First-principles data

gas-phase reaction ZnH(OMe) → Zn + MeOH / ωB97M-V//PBE0-D3(BJ) (remark: not checked against measurements) / reaction enthalpy ΔH_r at T = 298 K: 20.3 kJ mol⁻¹ / Gibbs free energy of reaction at 298 K and 1 bar: -10 kJ mol⁻¹ / Gibbs free energy of reaction at 500 K and 1 bar: -32 kJ mol⁻¹ / Gibbs free energy of reaction at 700 K and 1 bar: -53 kJ mol⁻¹
gas-phase reaction SiH(NMe2)3 + NH3 → Si(NH2)(NMe2)3 + H2 / PBE0-D3(BJ) / reaction enthalpy ΔH_r at T = 298 K: -50.0 kJ mol⁻¹ / ΔrS(298 K, 1 bar): -28 J/(mol K)
gas-phase reaction Ir(EtCp)(C2H4)2 + H2 → IrH(C2H4)2 + EtCpH / ωB97M(2)//PBE0-D3(BJ) (remark: not checked against measurements) / reaction enthalpy ΔH_r at T = 298 K: 228.4 kJ mol⁻¹
the gas-phase reaction SiCl(CH3)3 → C2H6 + SiClCH3 / ωB97M(2)//PBE0-D3(BJ) (remark: not checked against measurements) / reaction enthalpy Δ_rH at T = 298 K: 247.8 kJ mol⁻¹
gas-phase reaction Si(CH3)3(OCH3) + Si(O)(OSiH3)2 → Si(CH3)3(OSi(OCH3)(OSiH3)2), second reactant: a molecular model of a silanone, which is an Si=O; surface modeled: silica / r2SCAN-D4//ωB97X-D3(BJ) (remark: not checked against measurements) / enthalpy change of the reaction at 298 K: -325.3 kJ mol⁻¹
the gas-phase silylation MoF6 + SiH4 → Mo(SiH3)F5 + HF / CCSD(T)//ωB97X-D3(BJ) (remark: not checked against measurements) / enthalpy change of the reaction at 298 K: 66.8 kJ mol⁻¹
gas-phase reaction TiCp2(OiPr)2 → TiCp2(OH)(OiPr) + propene / r2SCAN-D4//PBE0-D3(BJ) (remark: not checked against measurements) / reaction enthalpy ΔH_r at T = 298 K: 70.5 kJ mol⁻¹
gas-phase reaction Ta(NMe2)5 + NH3 → Ta(NH2)(NMe2)4 + HNMe2 / PBE0-D3(BJ) (remark: not checked against measurements) / reaction enthalpy ΔH_r at T = 298 K: -4.9 kJ mol⁻¹ / ΔrS(298 K, 1 bar): 42 J/(mol K)
the gas-phase reaction Mo(EtCp)(CO)2(NO) + NH3 → Mo(NH2)(CO)2(NO) + EtCpH / ωB97M(2)//PBE0-D3(BJ) (remark: not checked against measurements) / reaction enthalpy ΔH_r at T = 298 K: 235.5 kJ mol⁻¹
gas-phase reaction MoOF4 + SiH3OH → Mo(OSiH3)(OH)F4, second reactant: a molecular model of a lone silanol, in its smallest model; surface modeled: silica / ωB97M-V//ωB97X-D3(BJ) (remark: not checked against measurements) / enthalpy change of the reaction at 298 K: 21.0 kJ mol⁻¹ / reaction Gibbs free energy (T = 100 °C, p = 1 bar): 81.7 kJ mol⁻¹ / reaction Gibbs free energy (T = 200 °C, p = 1 bar): 98.3 kJ mol⁻¹ / reaction Gibbs free energy (T = 300 °C, p = 1 bar): 114.8 kJ mol⁻¹ / reaction Gibbs free energy (T = 400 °C, p = 1 bar): 131.0 kJ mol⁻¹
gas-phase reaction AlH2(CH3CH(CH3)O) → AlH2 + CH3CH(CH3)O / PBE0-D3(BJ) (remark: not checked against measurements) / reaction enthalpy Δ_rH at T = 298 K: 459.4 kJ mol⁻¹ / entropy change of the reaction at 298 K and 1 bar: 163 J/(mol K)
RuCl2(CO)2 + H2 → RuH2Cl2(CO)2 (gas phase, oxidative addition) / CCSD(T)//ωB97X-D3(BJ) (remark: the same calculation in ωB97M-V missed its lab check on transition metals' reaction enthalpies; a species has a lower, rearranged form) / enthalpy change of the reaction at 298 K: -14.5 kJ mol⁻¹
the gas-phase reaction HN(CH3)2 → CH3NCH2 + H2 / rev-vdW-DF2//PBE0-D3(BJ) (remark: not checked against measurements) / reaction enthalpy Δ_rH at T = 298 K: 86.8 kJ mol⁻¹
the gas-phase protolysis HfF4 + HI → HfF3I + HF / ωB97M-V//ωB97X-D3(BJ) (remark: this method missed its lab check on transition metals' reaction enthalpies) / enthalpy change of the reaction at 298 K: 41.4 kJ mol⁻¹ / reaction Gibbs free energy (T = 100 °C, p = 1 bar): 38.8 kJ mol⁻¹ / reaction Gibbs free energy (T = 200 °C, p = 1 bar): 38.4 kJ mol⁻¹ / reaction Gibbs free energy (T = 300 °C, p = 1 bar): 38.0 kJ mol⁻¹ / reaction Gibbs free energy (T = 400 °C, p = 1 bar): 37.6 kJ mol⁻¹
gas-phase reaction B(NEtMe)3 + NH3 → B(NH2)(NEtMe)2 + HNEtMe / ωB97M-V//PBE0-D3(BJ) (remark: not checked against measurements) / reaction enthalpy ΔH_r at T = 298 K: 0.2 kJ mol⁻¹ / Gibbs free energy of reaction at 298 K and 1 bar: -14 kJ mol⁻¹ / Gibbs free energy of reaction at 500 K and 1 bar: -25 kJ mol⁻¹ / Gibbs free energy of reaction at 700 K and 1 bar: -36 kJ mol⁻¹
gas-phase reaction Ga(tBu)Cl2 → GaHCl2 + Me2C=CH2 / PBE0-D3(BJ) (remark: not checked against measurements) / reaction enthalpy ΔH_r at T = 298 K: 109.4 kJ mol⁻¹ / ΔrS(298 K, 1 bar): 161 J/(mol K)
gas-phase reaction BH2(OiPr) → BH + iPrOH / ωB97M-V//PBE0-D3(BJ) (remark: not checked against measurements) / reaction enthalpy ΔH_r at T = 298 K: 500.6 kJ mol⁻¹ / Gibbs free energy of reaction at 298 K and 1 bar: 456 kJ mol⁻¹ / Gibbs free energy of reaction at 500 K and 1 bar: 424 kJ mol⁻¹ / Gibbs free energy of reaction at 700 K and 1 bar: 392 kJ mol⁻¹
vapor-phase ligand metathesis of Ga(CH3)3 with AlCl3 giving Ga(CH3)2Cl and Al(CH3)Cl2 / r2SCAN-D4//ωB97X-D3(BJ) (remark: not checked against measurements) / enthalpy change of the reaction at 298 K: -14.2 kJ mol⁻¹
gas-phase reaction Sn(OMe)4 → SnH(OMe)3 + HCHO / ωB97M(2)//PBE0-D3(BJ) (remark: not checked against measurements) / reaction enthalpy ΔH_r at T = 298 K: 102.6 kJ mol⁻¹
gas-phase reaction GeH3(NEt2) → GeH3(NHEt) + C2H4 / ωB97M(2)//PBE0-D3(BJ) (remark: not checked against measurements) / reaction enthalpy ΔH_r at T = 298 K: 74.6 kJ mol⁻¹
the gas-phase reaction CH2CHCHCH2 → CH2CCCH2 + H2 / PBE0-D3(BJ) (remark: not checked against measurements) / reaction enthalpy Δ_rH at T = 298 K: 216.3 kJ mol⁻¹ / entropy change of the reaction at 298 K and 1 bar: 121 J/(mol K)
gas-phase reaction Al(CH3CH(CH2)CH3)2Cl → Al(CH3CH(CH2)CH3)2 + Cl / ωB97M(2)//PBE0-D3(BJ) (remark: not checked against measurements) / reaction enthalpy Δ_rH at T = 298 K: 516.0 kJ mol⁻¹
gas-phase reaction Ba(OEt)2 → BaH(OEt) + MeCHO / PBE0-D3(BJ) (remark: not checked against measurements) / reaction enthalpy ΔH_r at T = 298 K: 233.5 kJ mol⁻¹ / ΔrS(298 K, 1 bar): 168 J/(mol K)
gas-phase reaction WOF4 + NH3 → WOF3(NH2) + HF / r2SCAN-D4//PBE0-D3(BJ) (remark: not checked against measurements) / reaction enthalpy ΔH_r at T = 298 K: 63.3 kJ mol⁻¹
W(CO)5 + SiH2Cl2 → W(SiH2Cl)Cl(CO)5 (gas phase, oxidative addition) / PW6B95-D3(BJ)//ωB97X-D3(BJ) (remark: the same calculation in ωB97M-V missed its lab check on transition metals' reaction enthalpies) / enthalpy change of the reaction at 298 K: -32.6 kJ mol⁻¹
the gas-phase reaction MoF6 + C6H5OH → Mo(OC6H5)F5 + HF, second reactant: a molecular model of a phenolic hydroxyl; surface modeled: an oxidised carbon mask, or a resist / ωB97M-V//ωB97X-D3(BJ) (remark: not checked against measurements) / enthalpy change of the reaction at 298 K: -17.1 kJ mol⁻¹ / reaction Gibbs free energy (T = 100 °C, p = 1 bar): -10.5 kJ mol⁻¹ / reaction Gibbs free energy (T = 200 °C, p = 1 bar): -8.0 kJ mol⁻¹ / reaction Gibbs free energy (T = 300 °C, p = 1 bar): -5.5 kJ mol⁻¹ / reaction Gibbs free energy (T = 400 °C, p = 1 bar): -3.0 kJ mol⁻¹
gas-phase reaction SnCl3(NHEt) → SnHCl3 + HN=CHMe / CCSD(T)//PBE0-D3(BJ) (remark: not checked against measurements) / reaction enthalpy ΔH_r at T = 298 K: 96.2 kJ mol⁻¹
vapor-phase ligand metathesis of IrF6 with Si2H6 giving IrHF5 and SiH3SiH2F / r2SCAN-D4//ωB97X-D3(BJ) (remark: not checked against measurements; strong spin-orbit coupling is left out) / enthalpy change of the reaction at 298 K: -109.6 kJ mol⁻¹
gas-phase reaction Al(N(CH3)2)(C2H5)2 → AlH(C2H5)2 + CH3NCH2 / ωB97M-V//PBE0-D3(BJ) (remark: not checked against measurements) / reaction enthalpy Δ_rH at T = 298 K: 186.0 kJ mol⁻¹
gas-phase reaction Al(CH2CHCH2)I2 → Al(CH2CHCH)I + HI / optB88-vdW//PBE0-D3(BJ) (remark: not checked against measurements) / reaction enthalpy Δ_rH at T = 298 K: 220.0 kJ mol⁻¹
gas-phase abstraction Si(CH3)3(N(CH3)2) + H → Si(CH3)3(N(CH2)(CH3)) + H2 / CCSD(T)//ωB97X-D3(BJ) / enthalpy change of the reaction at 298 K: -55.0 kJ mol⁻¹
the gas-phase abstraction Si2H6 + H → SiH3SiH2 + H2 / ωB97M-V//ωB97X-D3(BJ) / enthalpy change of the reaction at 298 K: -56.7 kJ mol⁻¹ / reaction Gibbs free energy (T = 100 °C, p = 1 bar): -69.2 kJ mol⁻¹ / reaction Gibbs free energy (T = 200 °C, p = 1 bar): -72.7 kJ mol⁻¹ / reaction Gibbs free energy (T = 300 °C, p = 1 bar): -76.1 kJ mol⁻¹ / reaction Gibbs free energy (T = 400 °C, p = 1 bar): -79.5 kJ mol⁻¹